Computed values

Task: estimate the r2SCAN on HSE06 geometries result for the Zn_Ga-Zn_Ga associate in wurtzite gallium nitride (P6₃mc) (charge 0, spin 1, about Cs symmetry, nucleus: Ga with 4 N at 1.93 to 1.94 Å, 1.93 Å from the atom with the most spin) (remark: probably depends on the cell's size; the isotropic part lacks core polarization; in a test radical the isotropic part was over 25% off the all-electron value).
Answer: ⁶⁹Ga isotropic hyperfine coupling -57.2 MHz and axial hyperfine coupling constant b of ⁶⁹Ga (with A∥ = a + 2b) 1.48 MHz

Q: What does DD-PBE0 on HSE06 geometries give for K_Ga in β-gallium oxide (C2/m) (charge +1, spin 3/2, on the Ga site with 4 O at a mean 1.84 Å, about C1 symmetry, nucleus: Ga with 6 O at 1.93 to 2.09 Å, 1.98 Å from the atom with the most spin) (remark: a lower, rearranged state exists; the isotropic part lacks core polarization)?
A: The ⁶⁹Ga isotropic hyperfine coupling is -28.4 MHz and the axial hyperfine coupling constant b of ⁶⁹Ga (with A∥ = a + 2b) is 0.12 MHz.